Task: estimate the DFT (LDA) result for a neutral In-on-Ag antisite (6-fold site) in Sr3Ag8In3 (C2/m, #12) (28-atom supercell, referenced to the pure elements) (remark: doubtful: it includes the strain energy of another functional's geometry).
Answer: formation energy -0.57 eV

Q: What does DFT-PBEsol give for MgNiO3(100) surface (Pnma, #62) (10.2 Å thick film)?
A: The electronic density of states near the Fermi level (within about 0.2 eV) is 0.443 states/eV per atom.

Task: estimate the DFT-PBEsol result for FePdNi (P-6m2, #187).
Answer: mean atomic volume 12.3 Å^3/atom

Measurements on undoped MgSiO3 (enstatite, Pbca) find a band gap of 8.8 eV (300 K, normal-incidence specular reflectance).
Task: estimate the DD-PBE0 result for a Pb-for-Si substitution in bridgmanite (MgSiO3) (Pnma, #62) (25% Pb doping).
Answer: theoretical largest gap near E_F 5.072 eV and theoretical occupied-unoccupied gap 5.072 eV

Task: estimate the hybrid DFT (HSE06) result for HfCo2P2 (P-3m1).
Answer: electronic density of states near the Fermi level (within about 0.2 eV) 0.479 states/eV per atom

Task: estimate the DFT (LDA) result for the (010) surface of RhAsS (Pca21) (5.8 Å film).
Answer: CBM depth below vacuum 4.86 eV

Q: What does DFT-PBEsol give for a P-for-C substitution in HfRu3C (Pm-3m, #221) (site fraction 1/8)?
A: The substitutional energy is 1.23 eV.

Task: estimate the DFT-PBEsol result for a Hf-for-Y substitution in YAlGe (I4/mmm, #139) (site fraction 1/10).
Answer: electronic density of states near the Fermi level (within about 0.4 eV) 0.420 states/eV per atom

Task: estimate the DFT (r2SCAN) result for NiRhF6 (R-3).
Answer: mean atomic volume 11.7 Å^3/atom

Task: estimate the r2SCAN+SOC result for TaNb2Ru5 (Pbam, #55).
Answer: electronic density of states near the Fermi level (within about 0.4 eV) 0.507 states/eV per atom

Q: What does DFT (LDA) give for Cu14ZnGe (Amm2, #38)?
A: The electronic density of states near the Fermi level (within about 0.4 eV) is 0.301 states/eV per atom.

Task: estimate the DFT (r2SCAN) result for Hf2Zn(100) surface (I4/mmm, #139) (8.0 Å thick film).
Answer: electron work function 3.61 eV

Q: What does r2SCAN+D3(BJ) give for SrGeSe3(001) surface (C2/m, #12) (18.8 Å thick film)?
A: The theoretical direct band gap is 1.881 eV.

Task: estimate the SevenNet-l3i5 (machine-learned potential) result for high-pressure UO3(100) surface (5.2 Å thick film).
Answer: γ_surf 0.34 J/m^2

Task: estimate the PET-OMat-S (machine-learned potential) result for a neutral Pt vacancy (site 2 of 5) in Pt5S4Se5Te (P3m1, #156) (45-atom supercell, referenced to the pure elements) (remark: doubtful: it includes the strain energy of another functional's geometry).
Answer: formation energy 3.48 eV

Task: estimate the hybrid DFT (HSE06) result for a neutral In vacancy in Pt3In (P6_3/mmc, #194) (supercell of 24 atoms).
Answer: electronic density of states near the Fermi level (within about 0.4 eV) 0.721 states/eV per atom